First-principles data

| compound | symmetry | theory | remark | formation energy [eV per atom] |
|---|---|---|---|---|
| orthorhombic hafnium tantalum silicide HfTaSi$_{4}$ | F222, #22 | PBE | - | -0.49 |
| monoclinic InTaO$_{4}$ | - | MACE-MPA-0 (machine-learned potential) | - | -2.52 |
| monoclinic GeSiN$_{2}$O | Cm, #8 | PBE | - | -1.07 |
| MgZn2S2Te | Imm2 | r2SCAN+D3(BJ) | doubtful: it includes the strain energy of another functional's geometry | -0.99 |